First-principles data

Task: estimate the HSE06 on r2SCAN geometries result for a Ga atom (bonded to 4 O; 3.95 Å from the defect) at an O vacancy holding two H (charge +2; as one H on metal and a hydroxyl; the missing O was bonded to 2 In and 1 Zn; nearest metals In at 2.1 Å, In at 2.1 Å, Zn at 2.6 Å, Zn at 3.6 Å and Zn at 3.6 Å) in low-density amorphous InGaZnO4 (5.53 g/cm³) (remark: such values missed their lab check; a learned potential made the glass).
Answer: ⁷¹Ga quadrupole coupling C_Q (eQV_zz/h) -25.7 MHz